With GGA-PBEsol, we obtain for AgNiSr$_{3}$ [C2/m] (remark: without LO-TO splitting) a highest zone-center phonon frequency of 275 cm⁻¹.
Calculations on ordered W$_{0.5}$Mo$_{0.5}$SiC$_{2}$ [P3m1] with MACE-MPA-0 (machine-learned potential) (remark: without LO-TO splitting) yield a highest zone-center phonon frequency of 716 cm⁻¹.
With EAM (force field), we obtain for Ni$_{3}$Pt$_{5}$Co$_{2}$ [C2/m] (remark: without LO-TO splitting) a highest zone-center phonon frequency of 245 cm⁻¹.
With GGA-PBEsol, we obtain for ZnCoY$_{2}$ [P4/mmm] (remark: without LO-TO splitting) a highest zone-center phonon frequency of 186 cm⁻¹.
Calculations on Al$_{6}$PdLa$_{2}$ [P$\bar{3}$m1] with GGA-PBEsol (remark: without LO-TO splitting) yield a highest zone-center phonon frequency of 292 cm⁻¹.
Calculations on Al$_{2}$AgCo [I$\bar{4}$m2] with EAM (force field) (remark: doubtful: it relaxed to a cell whose proportions differ from the given one's by over 8%; without LO-TO splitting) yield a highest zone-center phonon frequency of 294 cm⁻¹.
Calculations on Cu$_{4}$AgCo [P4mm] with EAM (force field) (remark: without LO-TO splitting) yield a highest zone-center phonon frequency of 266 cm⁻¹.
Calculations on TaCu5 [P4/mmm] with GGA-PBEsol (remark: without LO-TO splitting) yield a highest zone-center phonon frequency of 254 cm⁻¹.
With SevenNet-l3i5 (machine-learned potential), we obtain for SnV$_{2}$O$_{6}$ [P$\bar{3}$1m] (remark: without LO-TO splitting) a highest zone-center phonon frequency of 668 cm⁻¹.
With SevenNet-l3i5 (machine-learned potential), we obtain for Ga$_{2}$Ir [P$\bar{6}$2m] (remark: without LO-TO splitting) a highest zone-center phonon frequency of 253 cm⁻¹.
With optPBE-vdW, we obtain for AlMnSi [I4mm] (remark: without LO-TO splitting) a highest zone-center phonon frequency of 479 cm⁻¹.
Calculations on ordered In$_{0.75}$Ga$_{0.25}$Te$_{0.125}$Se$_{0.875}$ [Cm] with PET-OMat-S+D3(BJ) (machine-learned potential) (remark: without LO-TO splitting) yield a highest zone-center phonon frequency of 248 cm⁻¹.